Simulation summary

crystal  space group  system  method  median free path ℓ of the phonons that carry heat [nm]  median speed of heat-carrying phonons [km/s]  median relaxation time τ of the heat carriers [ps]
double perovskite strontium yttrium niobate  -  evaluated at temperature T = 300 K  DFT-r2SCAN  22  3.0  6.2
B3 Cr5  I4/mcm  evaluated at temperature T = 300 K  DFT-r2SCAN  150  4.8  32
Na1 P2  C2/m  evaluated at temperature T = 300 K  DFT-r2SCAN  7.5  2.6  2.6
half-Heusler NbRuSb  F-43m  at 600 K  DFT-r2SCAN  31  2.8  8.4
As4 Hg1 Mg1 Sn2  I4̄  evaluated at temperature T = 300 K  r²SCAN+rVV10  72  1.6  45
F6 Mg1 O2 V2  P1  evaluated at temperature T = 300 K  r²SCAN+U  16  2.6  5.2
Al1 Au1 Se2  Ibam  evaluated at temperature T = 300 K  r²SCAN+rVV10  25  1.6  24
double perovskite Y₂CoMnO₆  -  evaluated at temperature T = 300 K  r²SCAN+U  47  3.5  10
S3 Sr4 Te1  R3̄m  evaluated at temperature T = 300 K  r²SCAN+rVV10  26  2.2  12
Ga1 La3 Mn1 S7  P6₃  evaluated at temperature T = 600 K  DFT-r2SCAN  29  2.4  7.6
F6 Ni1 Rh1  R3̄  evaluated at temperature T = 600 K  r²SCAN+U  14  3.1  4.3
Ba4 P4 Ti1  P4̄3n  evaluated at temperature T = 300 K  r²SCAN+rVV10  120  2.0  47
Ba2 Ga1 O5 Sc1  Imma  evaluated at temperature T = 600 K  DFT-r2SCAN  8.2  2.7  2.7
BaCd2P2  P-3m1  at 300 K  r²SCAN+rVV10  51  2.1  22
Cs6K3GaSb4  P63/mmc  at 300 K  r²SCAN+rVV10  16  1.4  9.6
AgMg2AlS4  I-42m  at 300 K  DFT-r2SCAN  29  2.3  15
Al1 Fe1 Rh1 Ti1  F4̄3m  evaluated at temperature T = 300 K  DFT-r2SCAN  49  3.5  17
GdNbO₄ (gadolinium orthoniobate)  P2/c  evaluated at temperature T = 600 K  DFT-r2SCAN  12  3.0  3.6
Sm2Be2GeO7  P-421m  at 600 K  DFT-r2SCAN  45  3.5  9.7
RhBr3  C2/m  at 300 K  r²SCAN+rVV10  44  1.8  21
Ag1 In3 P2 Te2  P4̄m2  evaluated at temperature T = 300 K  r²SCAN+rVV10  14  1.4  11
Mo1 O11 P3 Si1  R3̄c  evaluated at temperature T = 600 K  r²SCAN+U  26  3.1  6.6
In2 Mg3 Se6  R3  evaluated at temperature T = 600 K  r²SCAN+rVV10  38  1.7  22
CuTaO3F  P-1  at 300 K  DFT-r2SCAN  42  2.7  14
In1 Ir1 Se3  C2/m  evaluated at temperature T = 600 K  DFT-r2SCAN  59  2.1  26
Cr3 Mg2 Mn1 S8  R3̄m  evaluated at temperature T = 300 K  DFT-r2SCAN  100  3.5  24
orthorhombic silicon(IV) selenide  Ibam  evaluated at temperature T = 600 K  r²SCAN+rVV10  8.2  3.5  2.5
Bi1 Mg2 O6 Y1  R3  evaluated at temperature T = 300 K  DFT-r2SCAN  59  3.2  17
Ag1 O6 Sb1 Te1  P3̄1c  evaluated at temperature T = 300 K  DFT-r2SCAN  7.9  2.2  3.3
Ti₅Al₂C₃ MAX phase  -  evaluated at temperature T = 600 K  DFT-r2SCAN  18  3.4  5.1
As₂S₅ (arsenic(V) sulfide)  C2/c  evaluated at temperature T = 300 K  r²SCAN+rVV10  3.6  1.7  2.1
Al3 B6 Co20  Fm3̄m  evaluated at temperature T = 300 K  DFT-r2SCAN  42  3.4  9.4